First-principles data

RPBE-D3//r2SCAN+rVV10 gives Hf(MeCp)2Me(OMe) adsorbed on α-cristobalite SiO2(101) with 2.4 OSiMe3 and 2.4 OH per nm² (coverage 0.61 × 10¹⁴ cm⁻², molecular state) (remark: not checked against measurements; one of several forms of this termination) an adsorption energy (negative if bound) of -0.76 eV.
r2SCAN+rVV10 gives HI adsorbed on clean Si(100)-(2×2), primitive cell, buckled dimers (coverage 0.85 × 10¹⁴ cm⁻², molecular state) (remark: this method missed its lab check; at best metastable, as a reacted form is lower in r2SCAN+rVV10) an adsorption energy (negative if bound) of -0.24 eV.